DFT results

According to HSE06@PBE, Ga3NO3 (R-3m) (+2% axial strain in the [11-20] direction) has a calculated direct band gap of 2.917 eV.

According to HSE06@PBE, a free-standing 2D crystal of arsenious sulfide (As2S3) (using the As2Se3 cell parameters) has a calculated direct band gap of 1.361 eV.